Calculated properties

Si(100)-(2×1), with one Cl on each dimer atom, surface Si atom (bonded to Cl and 2 Si, and to C of the adsorbate; 1.8 Å below the adsorbate-free surface's top heavy atom; one of 2 alike) beside reacted C2H4 (inserted into a surface Si-Si bond), coverage 0.85 per nm² by r2SCAN on r2SCAN+rVV10 geometries (remark: other products may be lower) -> Bader charge of Si (ground state) 1.36 e, Bader charge of Si (with the core hole, counting its charge) 0.19 e